Simulation summary

PBEsol run on brookite TiO2 with 1 Ba for Ti and 1 O vacancy in 8 formula units, lowest arrangement found, stress-free (remark: the same calculation in r2SCAN+rVV10 missed its lab check; the rutile cell is partly reconstructed; the brookite cell is probably only metastable; the brookite cell is partly reconstructed; these methods wrongly put other TiO2 phases below rutile; the brookite cell's phonons weren't tested) finished: total energy with respect to the rutile phase = -27.9 meV per formula unit
r2SCAN+rVV10 run on hydroxylated rutile SnO2(110), with 4.7 terminal OH and 4.7 bridging OH per nm², after adsorbing 1.6 HCl per nm², 1.29 nm² cell (remark: from a provisional projection; sensitive to the slab's thickness) finished: mean Cl-Sn ICOHP for added chlorine bonded to 1 Sn = -4.42 eV, average covalent bond order ICOBI between Cl and Sn for newly added Cl bonded to 1 Sn = 0.58
PBEsol + defect scattering theory run on cubic Al (aluminum) in Fm-3m, No. 225, O interstitial defect (Oᵢ) finished: residual resistivity per atomic percent in the dilute limit = 3.03 μΩ cm per at.%
r2SCAN run on polar orthorhombic (Pca21) ZrO2 with S on 6.25% of the anion sites, stress-free, Zr32O60S4 cell (remark: not checked against measurements) finished: one third of the trace of the optical dielectric tensor = 5.51
transition-state theory on optB88-vdW//r2SCAN+rVV10 run on amorphous Al₂O₃ with 7.2 OH per 100 Å² of surface, reaction C4H12NOSi* + H* → C4H13NOSi at a full inhibitor layer of bis(dimethylamino)dimethylsilane (bound by SiMe2(NMe2)2 + H* → SiC4H12N* + C2H7N; 1.8 per nm²), 1.11 nm² cell (remark: r2SCAN+rVV10 missed its lab check on layers' densities and losses; one patch of a glass that a learned potential made; the slab has a lower form) finished: Arrhenius activation energy of the forward reaction at 250 °C = 0.28 eV, log10(kf/s⁻¹) at 250 °C = 10.2, lg(k_rev/s⁻¹), T = 250 °C = 12.4, Arrhenius activation energy of the gaseous product's desorption step, 250 °C = 1.42 eV, decadic logarithm of the rate constant for release of the gaseous product from the surface in s⁻¹ at 250 °C = 5.2
PBE0-D3(BJ)/SMD//B3LYP-D4 with no outer waters run on [Ru(H₂O)₆]³⁺ + C₂H₃N₃ ⇌ [Ru(C₂H₃N₃)(H₂O)₅]³⁺ + H₂O in water, ligand, in any protonation state: 1,2,4-triazole (remark: the same calculation in ωB97M-V/SMD missed its lab check; the method's mean absolute error on like measurements is 8.8 log units) finished: log10 of the complex formation constant at 25 °C = 10.5
a mean-field microkinetic model on optB88-vdW//rev-vdW-DF2 (worse than guessing on published processes) run on thermal ALD of Mo on Mo(110) from MoO2Cl2, then SiH(CH3)3, doses: 10 Pa for 2 s then 100 Pa for 10 s, with 5 s purges (remark: this model missed its lab check; some by-products' volatility is assumed; saturation is unsure, as dense layers rebuild the surface; no growth of Mo, with solid C favoured; that may be false, as this functional puts deposition too far uphill) finished: net Mo deposition per ALD cycle at 100 °C = 0.00 atoms/nm², net Mo deposition per ALD cycle at 200 °C = 0.00 atoms/nm², net Mo deposition per ALD cycle at 300 °C = 0.00 atoms/nm²
r2SCAN+rVV10 run on a free-standing (110) film of 8 cation layers cut from cubic (fluorite, Fm-3m) CeO2, with 2 × (O added as a peroxide) on each face per 42 Å² cell (remark: not checked against measurements) finished: average Bader charge per cation in cation layer 1 from each surface, both sides averaged = 2.34 e, average Bader charge per cation in cation layer 2 from each surface, both sides averaged = 2.38 e, average Bader charge per cation in cation layer 3 from each surface, both sides averaged = 2.39 e, average Bader charge per cation in cation layer 4 from each surface, both sides averaged = 2.38 e
LC-ωPBE-D3(BJ)/SMD//B3LYP-D4 with no outer waters run on aqueous conversion of [Mn(HO2)2(H2O)4]⁺ (octahedral, quintet, ligand bound by 2 O, protonated at O ×2) to [Mn(HO2)(H2O2)(OH)(H2O)3]⁺ (octahedral, quintet, ligand bound by 1 O and 1 OH, protonated at O ×2 and coordinated O), balanced by liquid water; ligand, in any protonation state: peroxide (remark: not checked against measurements) finished: standard ΔG at 25 °C = 14.8 kJ mol⁻¹
B2GP-PLYP-D3(BJ)//ωB97X-D3(BJ) run on gas-phase dissociative electron attachment e⁻ + c-C3F6O → C2F3O⁻ (SMILES F[C]1OC1(F)F) + CF3, parent molecule: hexafluoropropylene oxide (remark: not checked against measurements) finished: thermochemical onset at 0 K = 1.73 eV
ωB97M-V//ωB97X-D3(BJ) run on gas-phase ion-pair formation e⁻ + Si(iBu)F3 → SiF3⁻ + iBu⁺ (rearranged) + e⁻ (remark: not checked against measurements) finished: thermochemical onset at 0 K = 8.10 eV
HSE06-D3(BJ)//r2SCAN+rVV10 run on amorphous InGaZnO4 with 6.9 OH per nm², reaction Ru(EtCp)2 → Ru(EtCp)* + EtCp* (Ru(EtCp)2 = bis(ethylcyclopentadienyl)ruthenium), 1.16 nm² cell (remark: r2SCAN+rVV10 missed its lab check on barriers; crowded by its periodic images; one patch of a glass that a learned potential made; the saddle covers only part of the step; the slab has a lower form) finished: reaction barrier from the adsorbed state = 2.49 eV, transition-state energy relative to the separated reactants = 1.10 eV
optB86b-vdW on r2SCAN geometries run on orthorhombic Mo₂C (dimolybdenum carbide) in Pbcn, No. 60, tungsten impurity atoms dissolved, rich limits set by the pure elements or spontaneous vacancies, ignoring other compounds (remark: the same calculation in r2SCAN missed its lab check) finished: equilibrium activation energy for diffusion by the Mo vacancy mechanism, relative to its most stable site (Mo-rich limit) = 5.43 eV, C-rich equilibrium activation enthalpy of diffusion via V_Mo, with its most stable site as the zero of energy = 5.15 eV
ωB97M-V//ωB97X-D3(BJ) run on gaseous CH3CHF, name: 1-fluoroethyl radical finished: change in cation energy upon geometry optimization from the neutral structure = -0.69 eV
ωB97X-D3(BJ) run on gaseous C3F6⁻, doublet, anion of: hexafluoropropene finished: algebraically smallest Hirshfeld charge of an individual fluorine atom = -0.16 e, highest q_Hirshfeld among the F atoms = -0.11 e, algebraically smallest Hirshfeld charge of an individual carbon atom = -0.23 e, highest q_Hirshfeld among the C atoms = 0.14 e, minimum Hirshfeld spin population on any F atom = 0.00, maximum Hirshfeld spin population on a single F atom = 0.08
transition-state theory on rev-vdW-DF2//r2SCAN+rVV10 run on amorphous SiO₂ with 4.1 OH per 100 Å² of surface, reaction O-[C3H9Si]* + HfCp(OMe)3 → O-Hf(C5H5)(OMe)2* + [C3H9Si]OMe (HfCp(OMe)3 = (cyclopentadienyl)trimethoxohafnium) at a full inhibitor layer of (dimethylamino)trimethylsilane (bound by SiMe3(NMe2) + H* → SiC3H9* + C2H7N; 2.8 per nm²), less one molecule per cell,, 1.45 nm² cell, gas at 10 Pa (remark: not checked against measurements; an unconfirmed saddle; one patch of a glass that a learned potential made; the separated products may be too high; the slab has a lower form; with estimated vibrations) finished: log10 of the net turnover frequency in s⁻¹ at 150 °C, neglecting competing reactions = -21.2, log10 of the net turnover frequency in s⁻¹ at 250 °C, neglecting competing reactions = -18.2, log10 of the net turnover frequency in s⁻¹ at 350 °C, neglecting competing reactions = -16.1
harmonic transition-state theory on RPBE//rev-vdW-DF2 run on the reaction CH3C(CH2)O* → CH3C(CH)O* + H* on Ru(0001) finished: 200 °C forward rate constant, log10(k/s⁻¹) = 12.3, 300 °C forward rate constant, log10(k/s⁻¹) = 12.6, 400 °C forward rate constant, log10(k/s⁻¹) = 12.7, lg(k_rev/s⁻¹) at 300 °C, site-normalised, unit coverages = 6.3
RPBE run on Ti ad-cluster of 4 atoms on Cu(100), lowest form found, unreacted with the surface (remark: the same calculation in r2SCAN+rVV10 missed its lab check; its magnetic state differs between methods) finished: Eb/n relative to isolated adatoms (positive = attractive) = 0.80 eV, dissociation energy for loss of one atom as an isolated adatom = 1.11 eV, E_form per atom (vs. bulk metal) = 0.94 eV, E_bind per atom, free-atom reference (positive = stable) = 3.87 eV, dissociation energy into adsorbed 2-atom and 2-atom clusters = 1.43 eV
r2SCAN run on amorphous In-Ga oxide (In:Ga = 1:5), O atom (bonded to 3 In; 3.94 Å from the defect) at interstitial H (charge +1; as a hydroxyl; nearest metals Ga at 2.5 Å, Ga at 2.5 Å, Ga at 2.7 Å, Ga at 2.8 Å and Ga at 3.1 Å) (remark: such values missed their lab check; a learned potential made the glass) finished: ¹⁷O quadrupole coupling C_Q (eQV_zz/h) = 5.69 MHz, quadrupolar asymmetry = 0.42
r2SCAN on HSE06 geometries run on anatase TiO2 in I41/amd, Fe on Ti's site, charge +2, spin 2, about Cs symmetry, nucleus: Fe with 6 O at 1.78 to 1.90 Å, part of the defect and with the most spin (remark: a lower, rearranged state exists) finished: spin-up minus spin-down electron count in the atom's Voronoi cell = 2.425 electrons
r2SCAN-D4/SMD//B3LYP-D4 run on ethylenediamine-promoted Si–O bond hydrolysis of the SiO₂ cluster model SiF₃-OSiH₃ in water, 3 further explicit waters, etchant at 1 mol/L, associative path (remark: this method missed its lab check; another path, with a much lower barrier, may be taken instead) finished: free energy of activation ΔG_act (25 °C, max. rise from reactants or any prior minimum) = 43.6 kJ mol⁻¹, log10 of the Eyring rate constant per bond (s⁻¹) at 25 °C and 1 M etchant = 5.2
r2SCAN with HSE06 band edges run on cubic Y2O3 in Ia-3, Sn on Y's site, on the 8a site with 6 O neighbours at a mean 2.28 Å (remark: a charge may not be stable; the carriers may be the host's own; the host's gap may be too narrow; this method missed its lab check) finished: (2−/3−) thermodynamic transition level above the valence band edge = 5.46 eV, (2−/3−) thermodynamic transition level below the conduction band edge = 0.20 eV
PBEsol run on tetragonal Al₃Ti (titanium trialuminide) in I4/mmm, No. 139, atomic site-swapping disorder, D022 structure, long-range order parameter 0.75, where 1 is ordered and 0 random finished: typical Ti–Ti NN distance = 2.84 Å, typical distance d(Ti–Al) to the closest Al atom = 2.72 Å, typical Al–Al NN distance = 2.73 Å
rev-vdW-DF2 run on elementary step Al(CH₃)₃I* + ScI₂* → Al(CH₃)₂I* + Sc(CH₃)I₂* on Al/Sc-terminated Al₃Sc(111) (remark: this method missed its lab check; an adsorbate has partly split; the saddle is only one stage's, and another may be higher; DFT didn't follow the whole path) finished: activation barrier from reactants adsorbed at infinite separation = 0.25 eV